Calculated properties

Formula  System  Method  Remark  Mean initial-state S 2p binding-energy shift (relative to the mean line inside the monolayer MoS2) [eV]  Lowest initial-state S 2p binding-energy shift (relative to the mean line inside the monolayer MoS2) [eV]  Highest initial-state S 2p binding-energy shift (relative to the mean line inside the monolayer MoS2) [eV]
a-Al2O3 on monolayer MoS2  model's 32 S atoms bonded to three Mo in the monolayer MoS2 in a stack  PBEsol on HSE06+D3(BJ) geometries  atoms' shifts narrowly missed their lab check; one small model of the interface  0.00  -0.08  0.13